Computed values

## gaseous SiH(NH2), name: amidohydridosilicon
ωB97X-D3(BJ) results
Si–H distance (center to ligand): 1.527 angstrom
distance between Si and N: 1.708 angstrom
H–Si–N interatomic angle: 95 deg

## Ga1 P1, O atom occupying a P lattice site (O_P), lowest-energy configuration for each charge state
HSE06 results
remark: not checked against measurements
relaxation volume in charge state +1 with the Fermi level at the valence band maximum: -9.9 Å^3
relaxation volume in charge state +1 with the Fermi level at the conduction band minimum: -13.1 Å^3
gradient of formation energy against tensile biaxial strain, (001) plane, charge +1, p-type limit (E_F at VBM): 62 meV/%
strain sensitivity of the defect formation energy under [110] uniaxial tensile stress, signed minimum over orientations (q = +1, Fermi level at VBM): -4 meV/%
maximum strain derivative of the defect formation energy over orientations, uniaxial tension along [110], charge state +1, Fermi level at the VBM: 64 meV/%

## the reaction SiF* → F* + Si* on Si-terminated IrSi(011) (axes b < a < c)
r2SCAN+rVV10//rev-vdW-DF2 results
remark: not checked against measurements
reaction energy with each species adsorbed separately: -0.22 eV

## O2 Si1, struck O lattice atom, α-quartz structure, PKA coordinated by 2 Si, 180-atom supercell, T = 0 K, recoil direction ~3° from [11-20] and 22° from the direction to a bonded neighbor, impact parameter 0.3 Å to the O atom 4.9 Å ahead, single trajectory at a PKA energy of 39.1 eV
r2SCAN molecular dynamics results
E_pot(t = 314.23 fs) − E_pot(perfect crystal): 17.22 eV
E_pot(t = 468.65 fs) − E_pot(perfect crystal): 14.22 eV

## amorphous phase of In-Ga-Zn-O with 2:1:3 cation stoichiometry, Zn atom (bonded to 4 O; 3.43 Å from the defect) at an O vacancy (charge 0; the missing O was bonded to 2 In, 1 Ga and 1 Zn; nearest metals Ga at 1.7 Å, In at 2.1 Å, In at 2.4 Å, Zn at 2.7 Å and Zn at 2.9 Å)
r2SCAN results
remark: such values missed their lab check; a learned potential made the glass; it may ionize in a larger cell
QCC C_Q for Zn-67: 21.3 MHz
η_Q: 0.77

## cubic diamond (C), As-Mg pair (As_C–Mg_C), lowest-energy configuration for each charge state
HSE06 results
ΔE_form at ε_vol = -1.5% (hydrostatic), q = +1, E_F at VBM: 756 meV
ΔE_form at ε_vol = +1.5% (hydrostatic), q = +1, E_F at VBM: -740 meV
formation energy relative to the unstrained crystal at -2% biaxial strain in the (001) plane, most stable orientation, defect charge +1, Fermi energy at the valence band edge: 1924 meV
formation energy relative to the unstrained crystal at +2% biaxial strain in the (001) plane, most stable orientation, defect charge +1, Fermi energy at the valence band edge: -1480 meV
change in defect formation energy at -1% strain under uniaxial stress along [110] for charge state +1, most favorable orientation, Fermi level at the VBM: 310 meV
change in defect formation energy at +1% strain under uniaxial stress along [110] for charge state +1, most favorable orientation, Fermi level at the VBM: -541 meV

## oxidative addition reaction RhCl(CO) + HI → RhHClI(CO) in the gas phase
transition-state theory with Eckart tunneling on PW6B95-D3(BJ)//ωB97X-D3(BJ) results
remark: the same calculation in ωB97M-V missed its lab check on rates; needs a change of spin, so may be far slower; overstated, as the saddle lies below the reactants; may be far slower at low pressure
log10 of the high-pressure-limit rate constant (cm³ molecule⁻¹ s⁻¹) for the singlet pathway at 100 °C: -9.6
log10 of the high-pressure-limit rate constant (cm³ molecule⁻¹ s⁻¹) for the singlet pathway at 200 °C: -9.5
log10 of the high-pressure-limit rate constant (cm³ molecule⁻¹ s⁻¹) for the singlet pathway at 300 °C: -9.5
log10 of the high-pressure-limit rate constant (cm³ molecule⁻¹ s⁻¹) for the singlet pathway at 400 °C: -9.6

## an isolated pair of neutral Na and S atoms, lowest electronic state found, head-on collision, by centre-of-mass energy
scalar-relativistic ωB97M-V results
remark: not checked against measurements
closest-approach distance at 1 eV: 1.733 angstrom
closest-approach distance at 3 eV: 1.616 angstrom
closest-approach distance at 10 eV: 1.381 angstrom
closest-approach distance at 30 eV: 1.084 angstrom
closest-approach distance at 100 eV: 0.798 angstrom
closest-approach distance at 300 eV: 0.590 angstrom

## In1 P1 [#216], C substituting for In at the (111) coherent twin boundary, rotation-type twin, total supercell charge +1
HSE06 on r2SCAN geometries (VASP) results
remark: not checked against measurements; uncertain by about 0.005 eV from the potential step across the fault
dopant segregation energy at the site closest to the fault plane, taken from the side of the polar fault with the lower dopant energy, negative values meaning segregation is favored: 0.043 eV
minimum segregation energy over sites near the planar fault, for the side of the polar fault on which the defect has the lower energy, negative if bound to the fault: -0.035 eV

## polar orthorhombic (Pca21) HfO2 with Al on 12.5% of the cation sites and Ta on 12.5% of the cation sites, stress-free, one quasi-random Hf24Al4Ta4O64 cell, uniform polarization reversal with oxygen crossing the cation planes, through Pbcm
LDA results
remark: the same calculation in r2SCAN+rVV10 missed its lab check; real films switch at far lower fields
ideal coercive field from the steepest point of the switching energy profile, forward: 16.1 MV/cm
ideal coercive field from the steepest point of the switching energy profile, backward: 15.6 MV/cm

## gaseous PtBr2(CO)⁻, doublet, anion of: dibromo(carbonyl)platinum
ωB97X-D3(BJ) results
Hirshfeld partial charge on platinum: 0.06 e
min. signed Hirshfeld charge on one Br atom: -0.45 e
maximum Hirshfeld partial charge among the Br atoms: -0.44 e
net Hirshfeld charge on coordinated CO: -0.17 e
Hirshfeld spin density on Pt: 0.63
minimum Hirshfeld atomic spin population ρ_s(Br): 0.07

## monoclinic (P21/c) HfO2 with Ta on 12.5% of the cation sites and compensating vacancies on 3.12% of the cation sites, stress-free, one quasi-random Hf27Ta4O64 cell
r2SCAN results
remark: not checked against measurements
relative energy with respect to the ferroelectric Pca2_1 phase: -67.7 meV per formula unit

## Co [#225], substitutional Cu (Cu_Co)
RPBE results
local magnetic moment on the solute atom: 0.1 Bohr magnetons
ΔM_tot (defective minus pristine cell): -1.8 Bohr magnetons

## SrF2(111) facet, reaction Sr(CH3)* + F* + CH4(g) → Sr(CH3)2* + HF(g) at a top Sr atom (originally bonded to 7 F), surface unit cell of 1.29 nm²
r2SCAN+rVV10 results
remark: not checked against measurements
reaction energy of the ligand's uptake: 3.22 eV

## gas-phase dissociative ionization e⁻ + Ni(C2Me2)(CO)3 → Ni(CO)3 + MeC≡CMe⁺ + 2 e⁻, C2Me2: 2-butyne
B2GP-PLYP-D3(BJ)//ωB97X-D3(BJ) results
remark: not checked against measurements; the double hybrid and the other functionals disagree
thermodynamic threshold energy at 0 K: 10.40 eV

## amorphous InGaZnO4 (cooled at 3 K/ps), metal atom (of those within 4 Å) whose 1s level changes most at interstitial H (charge +1)
HSE06 on r2SCAN geometries results
remark: such values missed their lab check, which had only other elements; a learned potential made the glass; some sites include a lasting rearrangement of the glass
unsigned ¹¹⁵In QCC (C_Q), avg. of 15 In sites: 261 MHz
magnitude of the ¹¹⁵In NQCC C_Q, lowest of 15 In-occupied sites: 147 MHz
max. absolute ¹¹⁵In QCC (C_Q, 15 In sites): 379 MHz
¹¹⁵In C_Q magnitude std. dev. (1σ, 15 In sites): 66 MHz
¹¹⁵In NMR quadrupolar coupling magnitude abs(C_Q), averaged over the 7 sites with 5 In–O bonds each: 289 MHz
¹¹⁵In NMR quadrupolar coupling magnitude abs(C_Q), averaged over the 8 sites with 6 In–O bonds each: 235 MHz